formula	space group	theory	ε_2 at 0.5 eV excluding the intraband (Drude) term	ε_2 at 0.75 eV excluding the intraband (Drude) term	ε_2 at 1 eV excluding the intraband (Drude) term	ε_2 at 1.25 eV excluding the intraband (Drude) term	ε_2 at 1.5 eV excluding the intraband (Drude) term	ε_2 at 2 eV excluding the intraband (Drude) term
Ca₆Au₅Zn	No. 71	r²SCAN	29	8.8	5.0	3.8	3.3	3.2
Dy₄NiGa₁₂	No. 229	r²SCAN	127	69	58	51	36	32